Computed values

crystal & space group & case & functional & remark & result \\
\hline
WN & P-6m2, hexagonal & fixed NbN cell & PBEsol & - & mean distance to the nearest neighbour 2.215 Å; mean distance from the W site to its 6 nearest neighbours 2.215 Å \\
wurtzite MgO & P63mc & - & r2SCAN & doubtful & mean distance to the nearest neighbour 1.968 Å; lattice constant c 5.024 Å \\
Ga$_5$PAs$_4$ & R3m, rhombohedral & fixed In$_5$PAs$_4$ cell & PBE & - & mean distance to the nearest neighbour 2.639 Å; mean distance from the Ga site to its 4 nearest neighbours 2.660 Å \\
SrSnO3 & Pm-3m & on the lattice of SrRuO3 & r2SCAN & - & mean distance to the nearest neighbour 2.137 Å; mean distance from the Sn site to its 6 nearest neighbours 1.973 Å \\
Al5InAs3P3 & P1 & +3.6% uniaxial strain along [100], other dimensions held & PBEsol & - & mean distance to the nearest neighbour 2.429 Å; shortest distance from In to its first shell of neighbours 2.549 Å; longest distance from In to its first shell of neighbours 2.644 Å \\
SnTiSSe$_3$ & - & isolated sheet & r2SCAN & - & mean distance to the nearest neighbour 2.557 Å; height between the outermost atoms 3.117 Å; lattice constant a 3.648 Å; lattice constant b 6.509 Å; mean distance from the Ti site to its 6 nearest neighbours 2.554 Å \\
Sn$_2$Ge$_3$Si$_3$ & Cm, monoclinic & +2.4% [100] uniaxial strain, lateral dimensions fixed & PBEsol & - & mean distance to the nearest neighbour 2.462 Å; shortest distance from Sn to its first shell of neighbours 2.556 Å; longest distance from Sn to its first shell of neighbours 2.803 Å \\
TiSi$_2$O$_6$ & C222, orthorhombic & fixed GeSi$_2$O$_6$ cell & PBEsol & - & mean distance to the nearest neighbour 1.620 Å \\
Ba8P4OH2 & I4/mmm & on the lattice of Ba8As4OH2 & PBEsol & - & mean distance to the nearest neighbour 2.806 Å; mean distance from the P site to its first shell of neighbours 3.579 Å \\
NbWS$_2$Te$_2$ & P-6m2, hexagonal & [11-20], [0001] shear strain component = +1.5% & r2SCAN+rVV10 & - & mean distance to the nearest neighbour 2.616 Å; shortest distance from S to its first shell of neighbours 2.447 Å; longest distance from S to its first shell of neighbours 2.449 Å \\
GaAlP2 & Pmc21 & +2.4% uniaxial strain along [001], other dimensions held & PBEsol & - & mean distance to the nearest neighbour 2.371 Å; shortest distance from P to its first shell of neighbours 2.369 Å; longest distance from P to its first shell of neighbours 2.410 Å \\
Hf$_2$V$_2$CN$_3$ & C2/m, monoclinic & ε$_{biax}$ = +3% in the (100) plane, all other strains zero & r2SCAN & - & mean distance to the nearest neighbour 2.107 Å; shortest distance from V to its first shell of neighbours 2.030 Å; longest distance from V to its first shell of neighbours 2.419 Å \\